Computed values

At the r2SCAN+rVV10 level, an O atom (in C4H15HfN2O3Si; bonded to Si and Hf; accepting an H bond from O) of the adsorbed product of the step Hf-O-H* + SiH(NMe2)3 → Hf-O-SiH(NMe2)2* + HNMe2 (earlier: HfCl4 binds at O-H and loses Cl as HCl, then H2O replaces the grafted group's Cl with OH, releasing HCl (three times)) on α-cristobalite SiO₂(101) surface with 4.9 single silanol groups per nm² (coverage 0.61 × 10¹⁴ cm⁻²) (remark: the product may have lower forms) shows a bond length O-Si of 1.62 Å, a bond length O-Hf of 2.06 Å, a hydrogen-bond length from H to its acceptor (accepted from O) of 1.67 Å and a height above the adsorbate-free surface's top heavy atom of 1.5 Å.